Simulation summary

When interstitial C at the interfaces of SiO2 with both polar surfaces of 4H-SiC (0.7 Å into the 4H-SiC from interface 2, the C face, (000-1), of 4H-SiC against SiO2, bonded to 1 C + 3 Si at charge +2, bonded to 1 C + 1 H + 2 Si at charge -2) is calculated with TASK (remark: one site in one model; shallow levels aren't counted; the defect moves or rebonds away from this site; its depth differs with its charge), the lowest-formation-energy charge state with the Fermi level at the valence band edge of 4H-SiC is 2 e and the stable charge state for EF at the 4H-SiC conduction band minimum is -1 e.